- Σ5(100) twist grain boundary in copper: LDA (CP2K, on a learned potential's structure, transmission mesh ang: 130) specific resistance AR 0.157 fΩ m²
- sample 2 of the contact of amorphous Ti0.33Si0.67 on silicon with Si replaced by P at plane 3, site 1 (4 Si neighbours): HSE06 (our DFT code, unrelaxed) ΔE_seg (bulk reference) -0.61 eV, change in n-type Schottky barrier height -0.660 eV
- oxygen on a monolayer of Pd on Ru on Ir(111): HSE06 (VASP, free layers: 2, k points: 12, layers: 4) ΔE_ads(O, θ = 1/4 ML) -0.44 eV, differential O adsorption energy from 1/4 to 1/2 ML 0.02 eV, work function shift at 1/4 ML coverage 1.31 eV
- amorphous Ti0.33(Si,Ge)0.67 contact to Si0.5Ge0.5 with Ge replaced by P at film site 5 (neighbouring atoms 3 Ti, 2 Ge and 1 Si, sample 4): DFT (r2SCAN) dopant-induced volume change ΔV -1.46 Å^3, residual energy after dopant removal 0.0015 eV, unrecovered volume change after removing the dopant (magnitude) 0.27 Å^3
- Ga for Si in plane 2 (site 2, with 1 Ti and 4 Si as neighbours) at a contact of amorphous Ti0.50Si0.50 on Si, sample 7: r2SCAN (VASP, relaxed, force limit: 0.01) ΔE_seg (bulk reference) -0.79 eV, change in n-type Schottky barrier height 0.113 eV, dopant-induced volume change ΔV -1.15 Å^3
- 2-fold supercell of the Σ11(113) copper grain boundary with sulfur in interstice 2 and oxygen replacing the host atom at the tight site: HSE06 (our DFT code, on a learned potential's structure, coarse mesh) E_seg per defect -0.35 eV, grain boundary energy (GBE) -0.23 J/m²
- Σ5(210) GB (form II) in Cu with C_i in void 2 and O_Cu at the large-volume site: PET-MAD (a learned potential) E_seg per defect -0.7 eV, grain boundary energy (GBE) 0.27 J/m², grain boundary expansion 0.857 angstrom
- O jump along Si(0)-Si(+1)-O (entry 21, Si-Si distance 2.38 Å, Si-O-Si angle 127°) in model E of the Si(111)-SiO2 interface with a strain of -1.5% and a net charge of +1: HSE06 (CP2K, on relaxed structures, mesh: 1) ΔE of the hop 5.26 eV
- F hopping along Si³⁺-O-Si⁴⁺ at a Si(110)/SiO2 interface, model C (across 5: Si-O-Si 132°) with charge -1: PET-MAD (a learned potential) migration barrier 1.59 eV
- O2 on a one-atom-thick Pd overlayer on Pt(111) in the presence of 1/2 ML of O adatoms: r2SCAN (our DFT code) activation energy for O2 dissociation 1.63 eV, O2 dissociative chemisorption energy 0.08 eV, electron work function prior to the arrival of O2 6.29 eV
- As dopant occupying Si site 2 in plane 2 of an amorphous Ti0.50Si0.50 contact to Si (1 Ti and 4 Si nearest neighbors, sample 26): r2SCAN (VASP, unrelaxed, k points: 4) ΔE_seg (bulk reference) -0.32 eV, change in n-type Schottky barrier height -0.150 eV
- B hopping along Si²⁺-O-Si⁴⁺ at a Si(001)/SiO2 interface, model B (across 22: Si-O-Si 151°) with charge +1: HSE06 (CP2K, on a learned potential's structure) migration barrier 1.97 eV
- O-doped Cu Σ11(332) GB (interstitial site 1): r2SCAN (VASP, on a learned potential's structure, cutoff ev: 450, mesh ang: 32) E_seg per defect -1.00 eV
- insertion of Al(NH2) into the H3CH2Si–NH2 bond: CCSD(T) at the basis limit precursor complex binding energy 28.78 kJ mol⁻¹, activation barrier for insertion 52.36 kJ mol⁻¹, energy change of the reaction -124.02 kJ mol⁻¹
- oxygen on Co(0001), after 3 L of O2 at 300 K: BEEF-vdW (VASP) differential O adsorption energy at the final coverage -2.04 eV, E_ads,avg(O) -2.32 eV
- oxygen adsorbed on W(110) after dosing 17 L O2 at 350 K: r2SCAN (VASP) differential O adsorption energy at the final coverage -4.25 eV, E_ads,avg(O) -4.28 eV
- Σ7 (123) CSL boundary in tungsten with solute H in interstitial void 2: r2SCAN (VASP, on a learned potential's structure, coarse mesh) E_seg per defect -1.00 eV, grain boundary energy (GBE) 1.73 J/m²
- oxygen-decorated Σ5(310) grain boundary of molybdenum (solute in interstice 1, 2-fold supercell): DFT (r2SCAN) grain boundary expansion 0.346 angstrom, specific resistance AR 0.994 fΩ m²
- P migration along O-Si⁴⁺-O at the Si(110)/SiO2 interface under +2.4% strain (model C, around site 5, Si-O-Si angles 129° and 154°): hybrid DFT (HSE06) defect formation energy E_form, taking the atom in crystalline silicon as the reference 2.94 eV, ΔE of the hop -0.510 eV
- O-covered Zr(0001) under a strain of +1%: r2SCAN (VASP, cutoff ev: 650, free layers: 2, k points: 12, layers: 4) ΔE_ads(O, θ = 1/4 ML) -6.35 eV
- O2/Ta(110) (θO = 3/4 ML): BEEF-vdW (VASP) activation energy for O2 dissociation 0.00 eV, O2 dissociative chemisorption energy -7.22 eV, electron work function prior to the arrival of O2 5.64 eV
- Sn_Ge on the film side of the a-Ni0.50(Si,Ge)0.50/Si0.5Ge0.5 interface (site 1, coordinated by 4 Ni and 2 Si, sample 2): DFT (r2SCAN) dopant-induced volume change ΔV 6.36 Å^3, residual energy after dopant removal -0.0027 eV, unrecovered volume change after removing the dopant (magnitude) 0.036 Å^3
- Ru (10-12) grain boundary with substitutional O at the loose site: r2SCAN (our DFT code, on a learned potential's structure) specific resistance AR 0.639 fΩ m²
- B dopant occupying Si site 2 in plane 1 of an amorphous Ti0.33Si0.67 contact to Si (1 Ti and 4 Si nearest neighbors, sample 3): r2SCAN (our DFT code, on VASP's structure) ΔE_seg (bulk reference) -0.45 eV, change in n-type Schottky barrier height -0.02 eV